Calculated properties

transition-state theory on rev-vdW-DF2//r²SCAN+rVV10 (no better than guessing on published processes) predicts that the initial uptake of RuO4 after the inhibitor benzotriazole (100 Pa; a layer with a one-molecule gap in each cell wherever it stays) on pristine Cu(111) against a methylated amorphous SiO₂ model of SiOCH bearing 2.8 Si-CH₃ and 1.4 OH groups per nm² (precursor partial pressure 10 Pa) (remark: this method missed its lab check on sticking probabilities; first steps on ideal surfaces, not a film's selectivity; one patch of a glass that a learned potential made; the slab may have a lower form; this approach missed its lab check on selectivity; uptake on Cu(111) is rough; uptake on SiOCH may be too low) has a log10 of the uptake selectivity for Cu(111) over SiOCH (ratio of rates) at 150 °C of 11.4, a log10 of the uptake selectivity for Cu(111) over SiOCH (ratio of rates) at 250 °C of 9.4 and a log10 of the uptake selectivity for Cu(111) over SiOCH (ratio of rates) at 350 °C of 8.0.